compound & symmetry & system & method & remark & lattice thermal conductivity at 300 K with defect scattering from the mass difference only [W/(m·K)] & lattice thermal conductivity κ$_{L}$ at 300 K including only the force-constant perturbation of the defect [W/(m·K)] \\
\hline
3C-SiC & F$\bar{4}$3m, No. 216 & manganese substitutional on silicon, 1×10^20 uncharged defects per cm³, each with 3 unpaired electrons & r2SCAN + T-matrix and Boltzmann transport & this method missed its lab check; leaves out scattering by the defect's spin or reorientation; rough, as its electronic state depends on the k-points; rough, as an atom is too loosely held to be harmonic; sensitive to a small gap between the defect's levels & 327 & 94.9 \\